{"formula": "Ga₈PAs₇", "sg": "Cm", "case": "+1.8% [001]/[010] shear strain", "xc": "PBE", "remark": "doubtful: the gap is so narrow that the bands may be inverted", "reciprocal of the direction-averaged inverse hole effective mass [m0]": 0.054}
{"formula": "InGa₄P₅", "sg": "R3m", "xc": "LDA", "reciprocal of the direction-averaged inverse hole effective mass [m0]": 0.251}
{"formula": "Mg₂PCl", "sg": "P6̄m2", "xc": "PBEsol", "remark": "doubtful", "reciprocal of the direction-averaged inverse hole effective mass [m0]": 0.623}
{"formula": "Li2PbGeS4", "sg": "I-4", "case": "on the lattice of Li2PbGeSe4", "xc": "PBEsol", "reciprocal of the direction-averaged inverse hole effective mass [m0]": 1.140}
{"formula": "H₄MgO₂BrCl", "sg": "Cm", "xc": "MS2", "remark": "doubtful", "reciprocal of the direction-averaged inverse hole effective mass [m0]": 1.631}
{"formula": "monoclinic hafnium(IV) oxide", "xc": "PBEsol", "remark": "doubtful", "reciprocal of the direction-averaged inverse hole effective mass [m0]": 2.541}
{"formula": "24R-carborundum", "case": "(0001) in-plane biaxial strain of +1%", "xc": "GFN1-xTB (tight binding)", "reciprocal of the direction-averaged inverse hole effective mass [m0]": 0.880, "E(ε) − E(0) [meV/atom]": 3.403, "average of the two in-plane principal stresses (tension taken as positive) [GPa]": 4.761, "expt.": "unstrained SiC (6H, P63mc): hole mass 1 m_e"}
{"formula": "WO3", "sg": "Pm-3m", "case": "-3% uniaxial strain along [110]", "xc": "vdW-DF-C09", "remark": "doubtful", "reciprocal of the direction-averaged inverse hole effective mass [m0]": 1.630}
{"formula": "ZnSn₃O₄", "sg": "P4mm", "xc": "rev-vdW-DF2", "reciprocal of the direction-averaged inverse hole effective mass [m0]": 0.948}
{"formula": "AlSc₃O₆", "sg": "R3", "xc": "revPBE", "remark": "doubtful", "reciprocal of the direction-averaged inverse hole effective mass [m0]": 1.458}
{"formula": "Zn₂CdGa₂GeO₈", "sg": "Cm", "case": "-1.5% strain applied along the [010] axis", "xc": "WC", "remark": "doubtful", "reciprocal of the direction-averaged inverse hole effective mass [m0]": 2.187}
{"formula": "AlNbO4", "sg": "Cmmm", "case": "-1% biaxial strain in the (001) plane", "xc": "rSCAN", "reciprocal of the direction-averaged inverse hole effective mass [m0]": 1.641}
{"formula": "Mg₅ZnS₆", "sg": "C2/m", "case": "+2% strain applied along the [100] axis", "xc": "PBEsol", "reciprocal of the direction-averaged inverse hole effective mass [m0]": 0.682, "E(ε) − E(0) [meV/atom]": 2.681, "longitudinal stress in uniaxial tension (+) or compression (−) [GPa]": 2.574}
{"formula": "ZrTiO4", "sg": "P2/c", "case": "+2% biaxial strain in the (010) plane", "xc": "PBEsol", "remark": "doubtful", "reciprocal of the direction-averaged inverse hole effective mass [m0]": 1.775}
{"formula": "BiLiOS", "sg": "P4/nmm", "xc": "PBE+D3(BJ)", "remark": "doubtful", "reciprocal of the direction-averaged inverse hole effective mass [m0]": 0.956}
{"formula": "HgZn₃S₄", "sg": "P3m1", "case": "+3.38% [11̄00]/[112̄0] shear strain", "xc": "PBEsol", "reciprocal of the direction-averaged inverse hole effective mass [m0]": 0.478, "E(ε) − E(0) [meV/atom]": 1.923, "shear stress τ [GPa]": 0.882}
{"formula": "CuGaI₄", "sg": "I4̄", "case": "(001) in-plane biaxial strain of +1.5%", "xc": "PBE", "remark": "doubtful", "reciprocal of the direction-averaged inverse hole effective mass [m0]": 1.586}
{"formula": "AgCuBr₂", "sg": "R3̄m", "xc": "GFN1-xTB (tight binding)", "remark": "doubtful", "reciprocal of the direction-averaged inverse hole effective mass [m0]": 1.937}
{"formula": "zirconium(IV) oxide", "sg": "Pca2₁", "case": "+0.8% strain applied along the [001] axis", "xc": "r²SCAN+rVV10", "reciprocal of the direction-averaged inverse hole effective mass [m0]": 1.952, "E(ε) − E(0) [meV/atom]": 0.657, "longitudinal stress in uniaxial tension (+) or compression (−) [GPa]": 2.607}
{"formula": "MgZn₅O₆", "sg": "C222", "case": "under uniaxial strain of +3% in the [001] direction, other dimensions fixed", "xc": "r²SCAN+rVV10", "reciprocal of the direction-averaged inverse hole effective mass [m0]": 0.624}
{"formula": "In₂NiF₄", "sg": "I4/mmm", "xc": "r2SCAN", "remark": "not the ground state", "reciprocal of the direction-averaged inverse hole effective mass [m0]": 1.321, "largest local magnetic moment (spin contribution) [μB]": 1.718}
{"formula": "calcium tellurate", "sg": "Cmcm", "xc": "PBEsol", "reciprocal of the direction-averaged inverse hole effective mass [m0]": 3.032, "G_VRH [GPa]": 20.79, "isotropic Young's modulus in the Voigt–Reuss–Hill (VRH) scheme [GPa]": 54.64, "Poisson's ratio (Voigt–Reuss–Hill average)": 0.314, "v_L (polycrystal) [km s⁻¹]": 4.257}
{"formula": "Cd₅S₄Se", "sg": "R3m", "case": "pressure: 4 GPa", "xc": "PBE", "reciprocal of the direction-averaged inverse hole effective mass [m0]": 0.331}
{"formula": "TiSiC₂", "sg": "P3m1", "case": "(0001) in-plane biaxial strain of -0.75%", "xc": "r²SCAN+rVV10", "reciprocal of the direction-averaged inverse hole effective mass [m0]": 0.405, "E(ε) − E(0) [meV/atom]": 1.439, "average of the two in-plane principal stresses (tension taken as positive) [GPa]": -2.576}
{"formula": "Cu2InAlO4", "sg": "C2/m", "case": "-0.5% biaxial strain in the (001) plane", "xc": "AM05", "remark": "doubtful", "reciprocal of the direction-averaged inverse hole effective mass [m0]": 3.175}
{"formula": "Y₂HfTiO₇", "sg": "Cm", "case": "(100) in-plane biaxial strain of -0.5%", "xc": "PBEsol", "reciprocal of the direction-averaged inverse hole effective mass [m0]": 1.528, "E(ε) − E(0) [meV/atom]": 0.355, "average of the two in-plane principal stresses (tension taken as positive) [GPa]": -0.568}
{"formula": "lithium bismuthate", "sg": "R3̄", "xc": "LDA", "reciprocal of the direction-averaged inverse hole effective mass [m0]": 2.845}
{"formula": "AlLaFe₂O₆", "sg": "R3", "xc": "mBJ", "remark": "doubtful", "reciprocal of the direction-averaged inverse hole effective mass [m0]": 3.384}
{"formula": "Ga₃AlN₄", "sg": "P3m1", "xc": "PBEsol", "reciprocal of the direction-averaged inverse hole effective mass [m0]": 0.608}
{"formula": "10H-zinc monosulfide", "sg": "P6₃mc", "case": "under uniaxial strain of -1.5% in the [112̄0] direction, other dimensions fixed", "xc": "LDA", "reciprocal of the direction-averaged inverse hole effective mass [m0]": 0.398, "expt.": "unstrained ZnS (phase not stated): hole mass 0.59 m_e"}
{"formula": "Be₂Zn₂S₃Se", "sg": "P3m1", "xc": "PBE", "reciprocal of the direction-averaged inverse hole effective mass [m0]": 0.412}
{"formula": "yttrium monoaluminate", "sg": "R32", "xc": "PBE", "remark": "doubtful", "reciprocal of the direction-averaged inverse hole effective mass [m0]": 1.732}